Computed values

water-solvated Ge(GeH3)(SiH3)(OH)-SiH3 (starting structure, before any attack on the bond at the dash) was studied in ωB97M-V/SMD//B3LYP-D4, where its Ge-Si Wiberg bond order (bond to the leaving group) equals 0.96, its intrinsic atomic orbital charge on the central Ge equals 0.37 e, its intrinsic atomic orbital charge on the leaving Si equals 0.42 e, its HOMO energy equals -9.115 eV and its LUMO energy (may be a diffuse state) equals 0.834 eV.